First-principles data

CsLiTiSe3 [Cmcm]; HSE06 hybrid DFT; calculated lowest direct bandgap 1.74 eV; calculated band-gap energy (incl. SOC) 1.65 eV
Cs4PtS [P4/mmm]; HSE06 hybrid DFT; calculated lowest direct bandgap 2.19 eV; calculated band-gap energy (incl. SOC) 1.79 eV; calculated SOC-corrected minimum direct gap 1.79 eV
C10H18N8NiO2 [P-1]; HSE06 hybrid DFT; calculated lowest direct bandgap 3.09 eV; calculated band-gap energy (incl. SOC) 2.95 eV
Na2MgZr2Se6 [C2/m]; HSE06 hybrid DFT; calculated lowest direct bandgap 2.20 eV; calculated band-gap energy (incl. SOC) 1.56 eV; calculated SOC-corrected minimum direct gap 2.16 eV
GdCo3O6 [C2/m]; HSE06 hybrid DFT; calculated lowest direct bandgap 4.20 eV
Rb2TlPuO6 [I4/mmm]; r2SCAN meta-GGA; calculated lowest direct bandgap 1.62 eV; calculated band-gap energy (incl. SOC) 1.20 eV
Zn3MnS4 [P3m1]; HSE06 hybrid DFT; calculated lowest direct bandgap 3.40 eV
EuBiW2O9 [Pnma]; HSE06 hybrid DFT; calculated lowest direct bandgap 2.78 eV
YInTeO6 [P312]; HSE06 hybrid DFT; calculated lowest direct bandgap 4.83 eV; calculated band-gap energy (incl. SOC) 4.63 eV; calculated SOC-corrected minimum direct gap 4.83 eV
Ca7H12Cl2 [P-6]; GW (G0W0@r²SCAN); calculated lowest direct bandgap 6.32 eV; quasiparticle residue at the top of the valence band 0.79; renormalisation factor Z at the conduction-band minimum 0.81
RbAgMnCl4 [P21/m]; HSE06 hybrid DFT; calculated lowest direct bandgap 4.42 eV
LiNiBO3 [P-1]; HSE06 hybrid DFT; calculated lowest direct bandgap 4.71 eV
CoIrAs6 [C2/m]; HSE06 hybrid DFT; calculated lowest direct bandgap 0.34 eV; calculated band-gap energy (incl. SOC) 0.36 eV; calculated SOC-corrected minimum direct gap 0.36 eV
Ra2SbI [R-3m]; HSE06 hybrid DFT; calculated lowest direct bandgap 1.68 eV; calculated band-gap energy (incl. SOC) 1.49 eV; calculated SOC-corrected minimum direct gap 1.54 eV
CsAcMnSe3 [Cmcm]; r²SCAN+rVV10; calculated lowest direct bandgap 2.21 eV; calculated band-gap energy (incl. SOC) 2.16 eV
Ba2SrNp3N8 [R3m]; r2SCAN meta-GGA; calculated lowest direct bandgap 1.12 eV; calculated band-gap energy (incl. SOC) 0.79 eV
NiInHfS3 [P-1]; HSE06 hybrid DFT; calculated lowest direct bandgap 1.30 eV
AgCdRhCl6 [P-31c]; HSE06 hybrid DFT; calculated lowest direct bandgap 3.08 eV; calculated band-gap energy (incl. SOC) 2.90 eV
BaCr2Nb2O11 [C2]; HSE06 hybrid DFT; calculated lowest direct bandgap 2.24 eV
Cs11Tl6Cl29 [C2/m]; HSE06 hybrid DFT; calculated lowest direct bandgap 2.50 eV; calculated band-gap energy (incl. SOC) 2.46 eV; calculated SOC-corrected minimum direct gap 2.50 eV
RbMn5S8 [P1]; HSE06 hybrid DFT; calculated lowest direct bandgap 1.06 eV
MgPuF5 [C2/c]; r²SCAN+U; calculated lowest direct bandgap 2.13 eV; calculated band-gap energy (incl. SOC) 1.93 eV
C12H14CaN2O8 [C2/m]; HSE06 hybrid DFT; calculated lowest direct bandgap 4.11 eV; calculated band-gap energy (incl. SOC) 3.99 eV
Ag3SbO4 [P4_122]; HSE06 hybrid DFT; calculated lowest direct bandgap 1.45 eV; calculated band-gap energy (incl. SOC) 1.04 eV; calculated SOC-corrected minimum direct gap 1.43 eV
LiPuO2(AsO4) [P-1]; HSE06 hybrid DFT; calculated lowest direct bandgap 3.41 eV
Cu3MnS4 [P-43m]; r2SCAN meta-GGA; calculated lowest direct bandgap 0.34 eV
RbLi7Ge8 [P6_3mc]; r2SCAN meta-GGA; calculated lowest direct bandgap 0.59 eV
Na3ScMo2O6 [C2/m]; HSE06 hybrid DFT; calculated lowest direct bandgap 3.74 eV
Ca2Sb2O2Se3 [C2/m]; r2SCAN meta-GGA; calculated lowest direct bandgap 0.86 eV; calculated band-gap energy (incl. SOC) 0.41 eV
PrYCu2O2S2 [P4mm]; HSE06 hybrid DFT (remark: 4f levels left out); calculated lowest direct bandgap 2.71 eV
K2CrMoN4 [P1]; HSE06 hybrid DFT; calculated lowest direct bandgap 1.60 eV
Y2Te4SO14 [P-1]; HSE06 hybrid DFT; calculated lowest direct bandgap 4.93 eV; calculated band-gap energy (incl. SOC) 4.87 eV; calculated SOC-corrected minimum direct gap 4.87 eV